Calculated properties

| Crystal | Symmetry | Functional | Wavenumber ν̃ of the most intense IR line [cm^-1] | Integrated intensity of the strongest infrared absorption band [km/mol] | IR intensity summed over all modes [km/mol] | Maximum polar LO phonon wavenumber [cm^-1] | measured |
|---|---|---|---|---|---|---|---|
| Cu6TaVTe8 | No. 115 | r²SCAN+rVV10 and r²SCAN | 224 | 65.1 | 242 | 300 | - |
| Tl2TiF6 | No. 164 | DFT-r2SCAN | 543 | 1955 | 3646 | 642 | - |
| mercury indium selenide | No. 82 | r²SCAN+rVV10 and r²SCAN | 195 | 467 | 1253 | 231 | - |
| Tm(SeO3)Cl | Pnma | DFT-r2SCAN | 657 | 990 | 3437 | 913 | - |
| Li3Ba2NbN4 | No. 15 | DFT-r2SCAN | 639 | 2057 | 9311 | 816 | - |
| MnVO4 | No. 74 | r²SCAN+U and HSE06 | 599 | 1660 | 7895 | 911 | - |
| ZnIn3AsTe4 | No. 1 | r²SCAN+rVV10 and r²SCAN | 159 | 197 | 1324 | 230 | - |
| NaNiF3 | Pnma | r²SCAN+U and HSE06 | 436 | 176 | 964 | 537 | - |
| NiPtF6 | No. 163 | r²SCAN+U and HSE06 | 547 | 807 | 1832 | 644 | - |
| laffittite (AgHgAsS3) | - | DFT-r2SCAN | 300 | 243 | 1464 | 372 | - |
| Ca2TeO5 | No. 15 | DFT-r2SCAN | 296 | 983 | 5413 | 786 | - |
| Ge7Si25 | No. 1 | DFT-r2SCAN | 181 | 1.13 | 14.8 | 506 | - |
| NaCl-type barium sulfide | - | r²SCAN+rVV10 and r²SCAN | 152 | 739 | 739 | 258 | zone-centre LO phonon 230 cm⁻¹ (NaCl type) |
| cubic perovskite RbPdF3 | - | r²SCAN and HSE06 | 431 | 950 | 1176 | 504 | - |
| Al5C3N | P63mc | DFT-r2SCAN | 473 | 4544 | 12669 | 898 | - |
| Rb3Al2(PO4)3 | Cmc21 | DFT-r2SCAN | 939 | 1945 | 11572 | 1232 | - |
| scandium(III) sulfide | No. 148 | DFT-r2SCAN | 245 | 1426 | 4275 | 407 | - |
| CaMnO2 | No. 166 | r²SCAN+U and HSE06 | 290 | 1666 | 2763 | 571 | - |
| Ca2(O2)F2 | No. 12 | DFT-r2SCAN | 270 | 500 | 1774 | 506 | - |
| KHg(CN)2I | No. 63 | r²SCAN+rVV10 and r²SCAN | 145 | 81.5 | 527 | 2238 | - |
| Ba2Fe2As4O11 | No. 140 | r²SCAN+U and HSE06 | 296 | 4363 | 13497 | 896 | - |
| CaPO3 | P21/c | DFT-r2SCAN | 1088 | 687 | 2776 | 1172 | - |
| C8H4O4Sn | No. 5 | r²SCAN+rVV10 and r²SCAN | 1572 | 1343 | 5230 | 3208 | - |
| Y5Mo2O12 | No. 31 | r²SCAN+U and HSE06 | 299 | 1870 | 18079 | 796 | - |
| Nb4VO12 | P1 | r²SCAN+U and HSE06 | 508 | 2300 | 33730 | 976 | - |
| Hg3Te2Cl2 | No. 199 | r²SCAN+rVV10 and r²SCAN | 94 | 420 | 918 | 186 | - |
| NaSrP | P-62m | r²SCAN+rVV10 and r²SCAN | 198 | 397 | 1215 | 291 | - |
| Mg3ZnTe4 | P-43m | r²SCAN+rVV10 and r²SCAN | 243 | 1214 | 1871 | 296 | - |
| Cd2AsCl2 | P21/c | r²SCAN+rVV10 and r²SCAN | 172 | 96.7 | 738 | 279 | - |
| SrMn2Sb2 | P-3m1 | r²SCAN+rVV10 and HSE06 | 179 | 349 | 705 | 220 | - |
| δ-germanium disulfide | - | r²SCAN+rVV10 and r²SCAN | 374 | 229 | 699 | 433 | - |
| K2PtC2 | No. 164 | DFT-r2SCAN | 552 | 198 | 505 | 558 | - |